PBEsol on r2SCAN geometries predicts that Cu dissolved in hexagonal Hf in P63/mmc (remark: the same calculation in r2SCAN missed its lab check; this route is in doubt) has an activation energy for interstitial diffusion at equilibrium, referenced to the most stable site of 2.07 eV.
DFT (r2SCAN) predicts that Ag dissolved in orthorhombic NiSi in Pnma (rich limits from the elemental reference phases or the onset of spontaneous vacancy formation, neglecting secondary compound phases) (remark: not checked against measurements) has a Ni-rich equilibrium activation enthalpy of interstitial diffusion, with its most stable site as the zero of energy of 4.20 eV and a Si-rich equilibrium activation enthalpy of interstitial diffusion, with its most stable site as the zero of energy of 3.40 eV.
PBEsol on r2SCAN geometries gives dissolved Ni in Ti2N in P42/mnm (rich limits set by the pure elements or spontaneous vacancies, ignoring other compounds) (remark: not checked against measurements) a Ti-rich equilibrium activation enthalpy of interstitial diffusion, with its most stable site as the zero of energy of 0.97 eV and a N-rich equilibrium activation enthalpy of interstitial diffusion, with its most stable site as the zero of energy of 2.60 eV.
PBEsol on r2SCAN geometries predicts that Si dissolved in tetragonal Ta in P42/mnm (remark: the same calculation in r2SCAN missed its lab check) has an activation energy for interstitial diffusion at equilibrium, referenced to the most stable site of 3.74 eV.
DFT (r2SCAN) predicts that Co dissolved in cubic HfN in Fm-3m (rich limits from the elemental reference phases or the onset of spontaneous vacancy formation, neglecting secondary compound phases) (remark: not checked against measurements) has a Hf-rich equilibrium activation enthalpy of interstitial diffusion, with its most stable site as the zero of energy of 5.07 eV and a N-rich equilibrium activation enthalpy of interstitial diffusion, with its most stable site as the zero of energy of 5.59 eV.
PBEsol on r2SCAN geometries predicts that dissolved Li in CoSi2 in Fm-3m (rich limits set by the pure elements or spontaneous vacancies, ignoring other compounds) (remark: not checked against measurements) has a Co-rich equilibrium activation enthalpy of interstitial diffusion, with its most stable site as the zero of energy of 2.60 eV and a Si-rich equilibrium activation enthalpy of interstitial diffusion, with its most stable site as the zero of energy of 2.60 eV.
DFT (r2SCAN) gives Na dissolved in hexagonal Si3Ti5 in P63/mcm (rich limits from the elemental reference phases or the onset of spontaneous vacancy formation, neglecting secondary compound phases) (remark: not checked against measurements) a Ti-rich equilibrium activation enthalpy of interstitial diffusion, with its most stable site as the zero of energy of 1.41 eV and a Si-rich equilibrium activation enthalpy of interstitial diffusion, with its most stable site as the zero of energy of 2.71 eV.
PBEsol on r2SCAN geometries gives dissolved Pt in TiN in Fm-3m (rich limits set by the pure elements or spontaneous vacancies, ignoring other compounds) (remark: not checked against measurements) a Ti-rich equilibrium activation enthalpy of interstitial diffusion, with its most stable site as the zero of energy of 7.39 eV and a N-rich equilibrium activation enthalpy of interstitial diffusion, with its most stable site as the zero of energy of 7.75 eV.